Simulation summary

1. intermetallic InMn2Rh3 (space group P4/mmm, #123), +1.6% uniaxial strain along [001], other dimensions held: LAK magnetic moment per atom 1.55 Bohr magnetons per atom
2. BaSrCr4O8 (barium strontium chromium oxide) (space group P-31m, #162): DFT (LDA) magnetic moment per atom 0.86 Bohr magnetons per atom
3. Mn3Se4 (manganese selenide) (space group P63/m, #176), spins ferromagnetic: hybrid DFT (HSE06) magnetic moment per atom 1.86 Bohr magnetons per atom
4. intermetallic ScCo2Sn (space group P4/mmm, #123), P4/mmm order with 67% unlike pairs: hybrid DFT (HSE06) magnetic moment per atom 0.26 Bohr magnetons per atom [experiment: ScCo2Sn (Fm-3m): saturation moment per atom 0.255 μB (at 4.2 or 5 K)]
5. intermetallic FeNi2Au (space group R-3m, #166), -1.5% biaxial strain in the (0001) plane: DFT-PBEsol magnetic moment per atom 0.96 Bohr magnetons per atom
6. intermetallic Rh3Pt2Ni (space group C2/m, #12): LDA+SOC magnetic moment per atom 0.08 Bohr magnetons per atom
7. NiLu2S4 (nickel lutetium sulfide) (space group Fd-3m, #227): DFT (r2SCAN) (remark: not the ground state) magnetic moment per atom 0.29 Bohr magnetons per atom
8. double perovskite Ba2NiMoO6 (space group Fm-3m): r²SCAN+rVV10 magnetic moment per atom 0.20 Bohr magnetons per atom
9. intermetallic Zr4V5 (space group I4/mmm, #139), spins alternating (001) planes: HSEsol magnetic moment per atom 0.00 Bohr magnetons per atom
10. intermetallic YFe2NiGa4 (space group R-3m, #166): DFT (r2SCAN) (remark: doubtful: two programs disagree under PBEsol) magnetic moment per atom 0.62 Bohr magnetons per atom
11. Fe7TlN2 (iron thallium nitride) (space group P4/mmm, #123): WC magnetic moment per atom 1.29 Bohr magnetons per atom
12. C4H12CuN2O4 (space group P21/c, #14), at 0.5 GPa: PBEsol+D3(BJ) magnetic moment per atom 0.04 Bohr magnetons per atom